- ZrSi2CGe2 [Imm2]: PET-MAD-S 1.6 (machine-learned potential) (remark: without LO-TO splitting) highest phonon wavenumber at q = 0 (without LO–TO splitting) 691 cm-1
- Zn3SbI3 [Pm]: r2SCAN+D3(BJ)-ATM (remark: without LO-TO splitting) highest phonon wavenumber at q = 0 (without LO–TO splitting) 249 cm-1